DFT results

K2Ca4Si8O21 [P-1] by r2SCAN meta-GGA -> calculated E_gap 5.3 eV
rhombohedral Ge3Te4 [No. 166], (01-15) face by r2SCAN+D4 -> γ_surf 0.3 J m-2
tetragonal MgZn4Te5 [No. 119] by r2SCAN+rVV10 -> magnetic moment per atom 0.0 μB per atom
LiZn2InTe4 [I-42m] by r2SCAN+rVV10 -> aa component of the lattice thermal conductivity tensor at 300 K (BTE with r2SCAN force constants) 7.14 W/m-K, lattice thermal conductivity along the b axis at 300 K (BTE, r2SCAN) 7.14 W/m-K, c-axis lattice thermal conductivity at 300 K from the Boltzmann transport equation with r2SCAN 6.84 W/m-K, κ-weighted median phonon MFP (r2SCAN, BTE, 300 K) 174.5 nm, mean κ_lat at 300 K with no phonon–isotope scattering (r2SCAN phonon BTE) 7.19 W/m-K, four-phonon contribution to the total scattering rate of heat-carrying phonons at 300 K (BTE, r2SCAN) 20.9 %
L12 NiPt3 [Pm-3m] by r2SCAN meta-GGA -> average volume per atom 14 Å3/atom
triclinic rhenium ditelluride [No. 2] by r2SCAN+rVV10 -> maximum directional lattice thermal conductivity at 300 K from the Boltzmann transport equation with r2SCAN 23.44 W/m-K
orthorhombic SmInS3 [No. 62] by HSE06 hybrid DFT (remark: 4f levels left out) -> calculated minimum direct energy gap 1.91 eV
rhombohedral Bi2Sb2Te3Se3 [No. 160] by phonons at Γ and the response to a field (r2SCAN+rVV10) -> low-frequency dielectric constant used as input to AMSET 80.0, effective polar optical phonon energy 19 meV